{"formula": "PdAu7Ag4", "sg": "P-1", "case": "neutral Ag vacancy (next to 3 Ag and 9 Au), 24-atom cell", "xc": "DFT-HSE06", "density of states N(E) averaged over approximately E_F ± 0.4 eV [states/eV per atom]": 0.238}
{"formula": "Hf3S2SeTe3", "sg": "Cm, #8", "case": "neutral hafnium vacancy (next to 3 S, 2 Se and 1 Te), simulation box of 27 atoms", "xc": "HISS", "remark": "doubtful: the cell, or its vacuum, may be too small for this result", "density of states N(E) averaged over approximately E_F ± 0.4 eV [states/eV per atom]": 0.003}
{"formula": "In2Al2N3Sb", "sg": "Pm", "case": "O substituting for N (site 3 of 6), 1 in 12", "xc": "GAM", "density of states N(E) averaged over approximately E_F ± 0.4 eV [states/eV per atom]": 0.131}
{"formula": "Ta2Ru3Pd3", "sg": "Pmmm, #47", "xc": "DFT-PBEsol", "density of states N(E) averaged over approximately E_F ± 0.4 eV [states/eV per atom]": 0.723}
{"formula": "TaPd6Zn", "sg": "P4/mmm, #123", "case": "neutral palladium on the tantalum site, simulation box of 32 atoms", "xc": "r²SCAN+SOC", "density of states N(E) averaged over approximately E_F ± 0.4 eV [states/eV per atom]": 0.686}
{"formula": "Sc8Se", "sg": "P-62m, #189", "xc": "DFT-PBEsol", "density of states N(E) averaged over approximately E_F ± 0.4 eV [states/eV per atom]": 1.198}
{"formula": "ScNi6P4", "sg": "P-6m2", "case": "neutral P vacancy (6-fold site), 33-atom cell", "xc": "DFT-PBEsol", "density of states N(E) averaged over approximately E_F ± 0.4 eV [states/eV per atom]": 0.537}
{"formula": "TiVSi4", "sg": "C2/m", "xc": "DFT-r2SCAN", "density of states N(E) averaged over approximately E_F ± 0.4 eV [states/eV per atom]": 0.421}